DFT results

Task: estimate the r²SCAN result for Sc6VO12 [R-3].
Answer: density ρ 4.07 g/cm^3, energy relative to the most stable decomposition products 98 meV atom⁻¹, cohesive energy Ec 6.73 eV atom⁻¹ and density of states at the Fermi energy 0.43 per eV per atom

Task: estimate the r2SCAN+U result for the (011) surface of monoclinic FeAsO4 [P21/c].
Answer: VBM depth below vacuum 7.56 eV

Task: estimate the HSE result for GdBaCl5 [C2/c, No. 15].
Answer: calculated smallest direct gap 5.23 eV and calculated E_gap with SO coupling 5.05 eV

Task: estimate the r2SCAN+rVV10 result for monoclinic Cu2SiS3 [Cc].
Answer: E_f -0.56 eV atom⁻¹